Calculated properties

Task: estimate the HSE result for Sn<sub>Nb</sub> in CrTa<sub>2</sub>NbC<sub>4</sub> [#160] (1-in-4 replacement).
Answer: electronic density of states near the Fermi level (within about 0.4 eV) 0.219 states/eV per atom, spin polarization ratio near the Fermi energy -1.82 %, cell spin magnetic moment 10.27 Bohr magnetons and largest atomic spin magnetic moment 2.549 Bohr magnetons

Task: estimate the OFR2 result for In<sub>Al</sub> in YZn<sub>2</sub>Al<sub>2</sub> [#139] (1-in-10 replacement).
Answer: electronic density of states near the Fermi level (within about 0.4 eV) 0.274 states/eV per atom

Task: estimate the vdW-DF result for Li2RhGa [F-43m].
Answer: electronic density of states near the Fermi level (within about 0.4 eV) 0.314 states/eV per atom

Task: estimate the rMS-RPBEl result for Lu<sub>V</sub> in body-centered cubic V (1-in-32 replacement).
Answer: electronic density of states near the Fermi level (within about 0.4 eV) 1.567 states/eV per atom

Task: estimate the HSE result for ZrCuGe [#139].
Answer: electronic density of states near the Fermi level (within about 0.4 eV) 0.253 states/eV per atom, G<sub>Hill</sub> 87.69 GPa, polycrystalline Young's modulus (Hill) 216.3 GPa, C11 235.6 GPa, C12 110.1 GPa and C13 65.25 GPa

Task: estimate the r2SCAN+rVV10 result for neutral O<sub>i</sub> in Pd<sub>6</sub>AgSb [#123] (supercell size: 32 atoms).
Answer: electronic density of states near the Fermi level (within about 0.4 eV) 0.677 states/eV per atom

Q: What does HSE give for neutral Al<sub>Zn</sub> in Pt<sub>5</sub>ZnAl<sub>2</sub> [#65] (supercell size: 32 atoms)?
A: The electronic density of states near the Fermi level (within about 0.4 eV) is 0.138 states/eV per atom.

Task: estimate the HSE result for Cr<sub>4</sub>ZnGaS<sub>8</sub> [#119].
Answer: electronic density of states near the Fermi level (within about 0.4 eV) 0.281 states/eV per atom, spin polarization ratio near the Fermi energy 68.36 % and largest atomic spin magnetic moment 3.061 Bohr magnetons

Task: estimate the r²SCAN result for Fe<sub>Ru</sub> in Ru<sub>2</sub>CoNi<sub>2</sub>Al<sub>5</sub> [#123] (1-in-8 replacement).
Answer: electronic density of states near the Fermi level (within about 0.4 eV) 0.396 states/eV per atom, spin polarization ratio near the Fermi energy -1.85 %, cell spin magnetic moment 5.078 Bohr magnetons and largest atomic spin magnetic moment 2.685 Bohr magnetons

Q: What does r2SCAN+SOC give for S<sub>Se</sub> in Ni<sub>3</sub>In<sub>2</sub>Se<sub>2</sub> shandite (1-in-8 replacement)?
A: The electronic density of states near the Fermi level (within about 0.4 eV) is 0.467 states/eV per atom.

Q: What does DFT-LDA give for Ca<sub>4</sub>Al<sub>3</sub>Si [#25]?
A: The electronic density of states near the Fermi level (within about 0.4 eV) is 0.613 states/eV per atom.

Task: estimate the rMS-RPBEl result for Pb substituting for Ru (site 2 of 3) in BiRu3O6 [R3] (1 in 9).
Answer: electronic density of states near the Fermi level (within about 0.4 eV) 0.564 states/eV per atom

Q: What does HSE give for Ga<sub>Ge</sub> (site 1 of 3) in Ba<sub>2</sub>MgAu<sub>3</sub>Ge<sub>4</sub> [#115] (1-in-16 replacement)?
A: The electronic density of states near the Fermi level (within about 0.4 eV) is 0.320 states/eV per atom.

Task: estimate the r2SCAN+D3(BJ)-ATM result for a neutral Mg-on-Zr antisite (6-fold site) in MgZr3C2 [P63/mmc] (36-atom cell).
Answer: electronic density of states near the Fermi level (within about 0.4 eV) 0.548 states/eV per atom

Q: What does r2SCAN+D3(BJ) give for MgLaSn<sub>6</sub> [#123]?
A: The electronic density of states near the Fermi level (within about 0.4 eV) is 0.417 states/eV per atom.

Task: estimate the r2SCAN+SOC result for Ca<sub>2</sub>Ir<sub>4</sub>InGe<sub>3</sub> [#21].
Answer: electronic density of states near the Fermi level (within about 0.4 eV) 0.406 states/eV per atom

Task: estimate the HISS result for Ir<sub>7</sub>SbSi<sub>10</sub> [#6] (mid pair).
Answer: electronic density of states near the Fermi level (within about 0.4 eV) 0.134 states/eV per atom

Q: What does WC give for neutral V<sub>Ag</sub> (site 3 of 4) in Ag<sub>9</sub>Al<sub>2</sub>Sn [#123] (supercell size: 24 atoms)?
A: The electronic density of states near the Fermi level (within about 0.4 eV) is 0.322 states/eV per atom.

Q: What does r2SCAN+D3(BJ) give for Sb<sub>Hf</sub> (site 2 of 2) in Hf<sub>2</sub>TaSnS<sub>8</sub> [#156] (1-in-8 replacement)?
A: The electronic density of states near the Fermi level (within about 0.4 eV) is 0.202 states/eV per atom.

Q: What does DFT-LDA give for W2Co3Ni3 [R32]?
A: The electronic density of states near the Fermi level (within about 0.4 eV) is 0.889 states/eV per atom.

Task: estimate the HISS result for ZrIrAs [#157].
Answer: electronic density of states near the Fermi level (within about 0.4 eV) 0.421 states/eV per atom

Q: What does r2SCAN+D3(BJ)-ATM give for neutral V<sub>Mg</sub> (site 3 of 3) in SrCa<sub>2</sub>Mg<sub>9</sub> [#166] (supercell size: 48 atoms)?
A: The electronic density of states near the Fermi level (within about 0.4 eV) is 0.575 states/eV per atom.

Task: estimate the SOGGA11 result for Ta<sub>2</sub>GaC MAX phase.
Answer: electronic density of states near the Fermi level (within about 0.4 eV) 0.353 states/eV per atom

Q: What does OFR2 give for Hf<sub>Ti</sub> in TiTa<sub>2</sub>Nb<sub>3</sub>C<sub>3</sub> [#146] (1-in-4 replacement)?
A: The electronic density of states near the Fermi level (within about 0.4 eV) is 0.546 states/eV per atom.